First-principles data

Al5PAsSb3 [Imm2], at 1 GPa by MS0 => V/N 26.0 A^3/atom
Ni5Cr [F-43m, No. 216] by PBEsol (remark: not the ground state) => DOS within ~0.2 eV of EF 1.885 states/eV per atom, spin polarization around the Fermi energy 59.61 %, GH 97.18 GPa, Young's modulus E in the Hill approximation 249.7 GPa, elastic constant C11 299.2 GPa, elastic constant C12 140.2 GPa